First-principles data

Compound & Symmetry & Case & Method & Remark & Result \\
\hline
ZrN & Fm-3m & free-standing 0.49 nm thick (110) film, 3 atomic layers, 300 K, current along [001] & PBEsol on rescaled r2SCAN geometries & not checked against measurements & width-normalised ballistic conductance for a chemical potential shift of -0.2 eV 3.41 G₀/nm; width-normalised ballistic conductance for a chemical potential shift of -0.1 eV 3.60 G₀/nm; width-normalised ballistic conductance for a chemical potential shift of +0.1 eV 3.97 G₀/nm; width-normalised ballistic conductance for a chemical potential shift of +0.2 eV 4.07 G₀/nm \\
amorphous GaZnO_x (Ga/Zn = 1/2) & - & O atom (neighbours Zn at 1.97 Å (which has 4 O), Zn at 1.99 Å (4 O), Ga at 2.06 Å (5 O), Zn at 2.11 Å (5 O); 2.62 Å from the defect) at an O vacancy (charge +2; the missing O was bonded to 4 Zn; nearest metals Zn at 2.2 Å, Zn at 2.6 Å, Zn at 3.0 Å, Ga at 3.1 Å and Zn at 3.2 Å) & r2SCAN & not checked against measurements; a learned potential made the glass; without the cell's charged background, about 0.2 eV higher per unit of positive charge; with the core hole its sign may differ & O 1s binding energy shift in the initial-state approximation, relative to the O mean in the pristine film 0.24 eV; defect-induced initial-state shift in the O 1s binding energy of the same atom 0.60 eV \\
H-terminated Ge(001)-(2×1) except at the reaction site & - & reaction SiH2CH3* → SiH* + CH4(g) (elimination from an adsorbed fragment; the group's CH3 leaves with one of its own H atoms) at the two atoms of one dimer (Ge-SiH2CH3 and Ge-H), 2.56 nm² cell & RPBE//r2SCAN+rVV10 & not checked against measurements & forward barrier from the beginning of the reaction path 2.71 eV; reverse reaction barrier relative to the adsorbed product state 1.29 eV; overall reaction barrier, maximum energy rise from any state to a subsequent state, including product desorption 2.79 eV \\
a-SiO$_2$ slab with 4.1 surface OH per nm² & - & reaction O-H* + Mo(NtBu)2(NMe2)2 → O-Mo(NtBu)2(NMe2)* + HNMe2 (Mo(NtBu)2(NMe2)2 = bis(tert-butylimido)bis(dimethylamido)molybdenum) at a full inhibitor layer of acetic acid (bound by AcOH + OH* → C2H3O2* + H2O; 3.4 per nm²), 1.45 nm² cell & HSE06-D3(BJ)//r2SCAN+rVV10 & not checked against measurements; one patch of a glass that a learned potential made; the slab has a lower form & final-state energy with products adsorbed, relative to reactants at infinite separation -0.12 eV \\
W(110) (clean surface) & - & reaction TiCl4 → TiCl2* + Cl* + Cl* (in which further bonds part too), 1.13 nm² cell & optB88-vdW//r2SCAN+rVV10 & not checked against measurements; other bonds change too & E(adsorbed products) − E(separated reactants), with the surface annealed -3.57 eV \\
InP & F-43m & in tension along [110], other stresses relaxed & PBEsol & not checked against measurements & engineering strain at the peak of the tensile stress–strain curve 20 % \\
substrate-free ZrO$_2$ film 6 cation layers thick, cut parallel to the (100) plane of the antipolar Pbca crystal & - & indexed on a 10.1 × 5.3 × 5.1 Å cell, with 1 HCl taken up on each face per 27 Å² cell & r2SCAN+rVV10 & not checked against measurements & average metal–OH bond length of surface μ_2-OH 2.13 angstrom; mean net Bader charge of OH bridging 2 cations at the surface -0.68 e \\
the reaction SiH3CH2CHCH2* → SiH2CH2CHCH2* + H* on Ni/Si-terminated NiSi(111) & - & - & r2SCAN+rVV10//rev-vdW-DF2 & not checked against measurements & Δ$_r$E for separately adsorbed species -1.14 eV \\
AlAs(110) clean surface & - & reaction Zn(CH3)2(g) → ZnCH3* + CH3* (dissociative adsorption; ZnCH3 goes to the As atom and CH3 to the Al atom) at two bonded surface atoms (bare Al and bare As), 1.36 nm² cell & r2SCAN+rVV10 & - & zero-point energy correction to the adsorption energy before reaction 0.02 eV; difference in zero-point energy between the product and the separated reactants (product minus reactants) 0.04 eV \\
lanthanum and tantalum co-doped tetragonal-phase Hf$_{0.5}$Zr$_{0.5}$O$_2$ (P42/nmc), at 6.25% and 6.25% of cation sites, respectively & - & stress-free, one quasi-random Hf14Zr14La2Ta2O64 cell & r2SCAN & the same calculation in r2SCAN+rVV10 missed its lab check & E − E_Pca2_1 27.3 meV per formula unit \\
Si & - & zirconium interstitial, charge +2, spin 1, about C3v symmetry, nucleus: Zr with 10 Si at 2.52 to 2.85 Å, part of the defect and with the most spin & HSE06 & - & N↑ − N↓ in the atom's Voronoi cell 0.686 electrons; s contribution to the site's PAW-sphere spin magnetisation 0.041 electrons; d-projected spin magnetization within the atom's PAW sphere 0.415 electrons \\
CCC(CH$_2$)CO adsorbed on the Ru (10-15) facet & - & - & r2SCAN+rVV10//rev-vdW-DF2 & the same calculation in rev-vdW-DF2 missed its lab check & E$_{form}$ (ref. CH$_4$(g), H$_2$O(g), H$_2$(g)) 5.45 eV \\
amorphous indium gallium zinc oxide with an atomic ratio of In:Ga:Zn = 1:1:2 & - & Ga atom (bonded to 4 O; 3.21 Å from the defect) at interstitial H (charge -1; as H on metal; nearest metals Ga at 1.6 Å, Zn at 1.9 Å, Zn at 2.3 Å, In at 3.0 Å and Zn at 3.2 Å) & LAK on r2SCAN geometries & such values missed their lab check; a learned potential made the glass; usually not the lowest form at this charge; includes a lasting rearrangement of the glass & C_Q (e²qQ/h) of ⁷¹Ga -13.1 MHz \\
monoclinic HfO$_2$ & - & oxygen vacancy defect, charge -1, spin 1/2, on the O site with 4 Hf at a mean 2.20 Å, about C1 symmetry & HSE06 & - & total hafnium spin population 0.70 electrons; total oxygen spin population 0.30 electrons \\
Re substituting for S in free-standing monolayer 2H-MoS$_2$ & - & - & rev-vdW-DF2 & a lower bound, as the guest's own compounds aren't counted; not checked against measurements & formation energy of the neutral defect (Mo-rich, Re from hcp Re) 4.99 eV; formation energy of the neutral defect (S-rich, Re from hcp Re) 6.33 eV \\
gas-phase reaction Al(C2H5)2Cp → AlH(C2H5)Cp + C2H4 & - & - & transition-state theory on ωB97M-V//PBE0-D3(BJ) with Lindemann falloff & this method missed its lab check on main-group rates & log10 k(T, p) in s⁻¹ for T = 300 °C, p = 100 Pa, bath gas N$_2$ -2.2 \\
the gas-phase dissociative ionization e⁻ + IrCl3 → IrCl2 + Cl⁺ + 2 e⁻ & - & - & ωB97M-V//ωB97X-D3(BJ) & not checked against measurements & E$_{th}$ (thermochemical, 0 K) 15.32 eV \\
perovskite NaTaO3 & - & (001) film at -1% biaxial strain, space group Pnma, pseudocubic axes a ≤ b & LDA & the same calculation in r2SCAN+rVV10 missed its lab check; r2SCAN+rVV10 missed a lab check of how strain shifts anatase's soft mode; the soft mode is very sensitive to the pseudopotentials & soft-mode frequency along the a axis 99 cm-1; soft-mode wavenumber along b 99 cm-1; soft-mode wavenumber along c 66 cm-1; soft-mode dielectric strength normalised to the sum over all polar phonons (E ∥ a) 0.31; ratio of the soft-mode dielectric strength to the ionic permittivity along b 0.31; relative weight of the soft mode in the phonon part of the permittivity (E ∥ c) 0.22 \\
5-coordinated surface site of ScF$_3$ (100) & - & reaction Sc* + 3 F* + SiI4(g) → Sc vacancy + ScF2I(g) + SiFI3(g) at a top Sc atom (originally bonded to 5 F), 1.62 nm² cell & rev-vdW-DF2//r2SCAN+rVV10 & r2SCAN+rVV10 missed its lab check on which materials etch; the vacancy's form may be peculiar to r2SCAN+rVV10 & energy change of the overall reaction per etched atom 4.79 eV \\
In$_3$AlAs$_4$ & P-43m & fluorine interstitial, an ordered alloy & DD-RSH-CAM & a lower state may be missing; this method missed its lab check & most positive stable charge 1 e; lower limit of the stable charge states -1 e \\
W-segregated Mo(110)/wz-AlN(000-1) coincidence interface, N-terminated & - & one solute atom per 0.84 nm², matched at 6:5 surface cells, rotated by 19.5°, AlN strained by 1.4% and -0.6% & r2SCAN & not checked against measurements; an idealized interface, with no sites tried inside the AlN & surface segregation energy E$_{seg}$^surf relative to substitution in bulk Mo, solute on the Mo fracture surface (negative if bound) 0.01 eV \\
CH$_3$NCCH$_2$ on Al-terminated RuAl(100) & - & - & rev-vdW-DF2 & this method missed its lab check on binding energies & ΔG of adsorption at 200 °C and a pressure of 10 Pa, harmonic adsorbate model -1.04 eV; ΔG of adsorption at 300 °C and a pressure of 10 Pa, harmonic adsorbate model -0.74 eV; ΔG of adsorption at 400 °C and a pressure of 10 Pa, harmonic adsorbate model -0.45 eV \\
a-TiO$_2$ slab with 4.1 surface OH per nm² & - & MoCl5 adsorbed on a full inhibitor layer of ethanol (bound by EtOH + OH* → C2H5O* + H2O; 4.1 per nm²), less one molecule per cell,, 1.46 nm² cell & transition-state theory on r2SCAN+rVV10 & not checked against measurements; one patch of a glass that a learned potential made; with estimated vibrations & activation energy for molecular desorption from the Arrhenius equation at 400 °C 1.44 eV; log10 of the frequency factor for molecular desorption in s⁻¹ at 400 °C 18.6; log10[k$_{des}$,mol (s⁻¹)] at 250 °C 4.7; log10[k$_{des}$,mol (s⁻¹)] at 400 °C 7.8; log10[k$_{des}$,mol (s⁻¹)] at 550 °C 9.7 \\
complex between the products Si(CH$_3$)$_3$(OSiH$_2$OSiH$_2$OH) and CH$_3$OH of the gas-phase reaction of Si(CH$_3$)$_3$(OCH$_3$) with HOSiH$_2$OSiH$_2$OH & - & singlet; path: proton relay through the neighboring OH; second reactant: a molecular model of a pair of neighbouring silanols; surface modeled: silica & PBE0-D3(BJ)//ωB97X-D3(BJ) & not checked against measurements & enthalpy relative to the separated reactants at 298 K -68.4 kJ/mol \\